Computed values

* ZnBeSe2 [No. 156]: r²SCAN modulus of elasticity in shear 39 GPa, elastic modulus (E) 98 GPa
* LiRuGaSn [No. 216]: r²SCAN modulus of elasticity in shear 28 GPa, elastic modulus (E) 77 GPa
* Ca2Os3Zn [No. 194]: DFT-LDA modulus of elasticity in shear 50 GPa, elastic modulus (E) 137 GPa
* TiSn2O6 [No. 60]: r²SCAN modulus of elasticity in shear 95 GPa, elastic modulus (E) 248 GPa
* Na3VSe4 [I-42d]: r2SCAN+rVV10 modulus of elasticity in shear 11 GPa, elastic modulus (E) 30 GPa
* Hf21Te8Se6 [No. 44]: r2SCAN+rVV10 modulus of elasticity in shear 46 GPa, elastic modulus (E) 110 GPa
* YbNb8C6As4 [P2/m]: r²SCAN modulus of elasticity in shear 74 GPa, elastic modulus (E) 189 GPa
* ThNi2Ir3 [No. 191]: r²SCAN modulus of elasticity in shear 99 GPa, elastic modulus (E) 260 GPa
* LiTlMg2Zn4S8 [P-42m]: r2SCAN+rVV10 modulus of elasticity in shear 25 GPa, elastic modulus (E) 66 GPa
* Li2CaTiO4 [No. 31]: r²SCAN modulus of elasticity in shear 26 GPa, elastic modulus (E) 67 GPa
* scrutinyite (PbO2): r2SCAN+rVV10 modulus of elasticity in shear 46 GPa, elastic modulus (E) 123 GPa
* Cs2CdInOF5 [No. 107]: r2SCAN+rVV10 modulus of elasticity in shear 34 GPa, elastic modulus (E) 87 GPa
* Al2VTe4 [No. 166]: r2SCAN+rVV10 modulus of elasticity in shear 18 GPa, elastic modulus (E) 44 GPa
* ScMn2Co2Ni2Sb3 [No. 119]: r²SCAN modulus of elasticity in shear 67 GPa, elastic modulus (E) 170 GPa
* Be3PON3 [No. 36]: r2SCAN+rVV10 modulus of elasticity in shear 187 GPa, elastic modulus (E) 443 GPa
* PtTl [No. 194]: r²SCAN modulus of elasticity in shear 31 GPa, elastic modulus (E) 84 GPa